Calculated properties

TaSeS (space group R3m)
functional: r²SCAN+rVV10
density of states at the Fermi level: 0.53 per eV per atom

Mg₃AuN (space group Pm3̄m)
functional: DFT (r2SCAN)
magnesium electric field gradient (Vzz): -3.86 ×10²¹ V/m²
EFG asymmetry (Mg): 0.00
abs(CQ) for Mg: 18.6 MHz
position of the highest-frequency peak in the magnesium NQR spectrum: 5.58 MHz
gold electric field gradient (Vzz): 0.00 ×10²¹ V/m²
nitrogen electric field gradient (Vzz): 0.00 ×10²¹ V/m²

Ba2Ir2ZnSn3 (space group Cm)
functional: DFT (r2SCAN)
spectral extent of optical hyperbolicity: 0.00 eV
interband ε2 averaged over 800–2500 nm: 32

iron cordierite Fe₂Al₄Si₅O₁₈
functional: r²SCAN+U
calculated density: 2.72 g/cc
experiment: density = 2.77 g/cm³ (sekaninaite, orthorhombic)